First-principles data

| Crystal | Symmetry | Case | Functional | Remark | Result |
|---|---|---|---|---|---|
| AlB4N4P | R3m, No. 160 | shear strain of +3.6% between the [11-20] and [1-100] directions | DFT-r2SCAN | - | mean distance to the nearest neighbour 1.617 Å; shortest distance from Al to its first shell of neighbours 1.775 Å; longest distance from Al to its first shell of neighbours 1.888 Å |
| LaZnPN | R3m, No. 160 | - | MACE-MPA-0 (machine-learned potential) | doubtful: it relaxed to a cell whose proportions differ from the given one's by over 8% | formation energy -0.68 eV per atom |
| Ca3GeO | Imma | on the lattice of Ca3SiO | DFT-HSE06 | - | mean distance to the nearest neighbour 2.509 Å; mean distance from the Ge site to its 12 nearest neighbours 3.329 Å |
| Cs2CaCd2S4 | C2/m, No. 12 | - | DFT-HSE06 | - | computed smallest direct gap 2.998 eV |
| Co3Ag2Cu3 | P3m1, No. 156 | - | DFT-r2SCAN | - | lowest optical phonon at the zone centre (negative if imaginary) 31.92 cm⁻¹ |
| CaTiGa | P4/nmm, No. 129 | - | DFT-HSE06 | - | elastic constant C33 70.65 GPa; elastic constant C44 25.64 GPa; Poisson's ratio (Hill average) 0.255; longitudinal speed of sound in a polycrystal 5.003 km/s; transverse speed of sound in a polycrystal 2.870 km/s; elastic Debye temperature 332.0 K |
| InSb3STe5 | Cm, No. 8 | - | PET-OMAD-S+D3(BJ) (machine-learned potential) | - | shear modulus (Hill average) 20.78 GPa; Young's modulus (Hill average) 54.62 GPa; Poisson's ratio (Hill average) 0.314 |
| Nb3Co2Cu | P-3m1 | +2% uniaxial strain along [11-20], other dimensions held | MACE-MPA-0 (machine-learned potential) | - | lowest optical phonon at the zone centre (negative if imaginary) 74.46 cm⁻¹ |